Calculated properties

[r²SCAN] TiWFe3Be in P63mc: formation energy from the elements = -0.1 eV per atom
[r²SCAN] PrZn3WN5 in P63mc (remark: 4f moments left out): net spin moment = 0.0 μB per atom
[r²SCAN] Pt2Co4Ba in P42/mnm: mean atomic volume = 17 Å^3/atom
[r²SCAN] (210) MnVTi2 surface in Fm-3m: surface formation energy = 2.0 J m⁻²
[r²SCAN] NbMg2N3 in Ama2: mean atomic volume = 16 Å^3/atom
[r²SCAN] BaLaNbO5 in P4/nmm: net spin moment = 0.0 μB per atom
[r2SCAN+DMFT at 600 K with a fixed double counting, paramagnetic] Nb2MnBe2Al in Cmcm, double counting: fixed, bands: r2scan, kelvin: 600: paramagnetic DMFT band gap = 0.0 eV, DMFT mass enhancement 1/Z = 1.30, γ_DMFT per f.u. = 10.3 mJ/(mol K²), maximum persistent local magnetic moment along one axis in the paramagnetic state (DMFT) = 0.60 Bohr magnetons, max. local √⟨m_z²⟩ (DMFT) = 2.05 Bohr magnetons
[r2SCAN+rVV10] ScSbS3 in Pnma: formation energy from the elements = -1.3 eV per atom